DFT results

Crystal	Space group	Functional	Result
Pb3Se4	R-3m	r2SCAN+rVV10	volume 28.1 A^3/atom
CaLaGa	P63/mmc	r2SCAN+rVV10	density ρ 4.85 g/cm³; energy above the lowest-energy combination of other phases -47 meV per atom; cohesive energy E$_c$ 3.68 eV atom⁻¹; D(E$_F$) 0.11 per eV per atom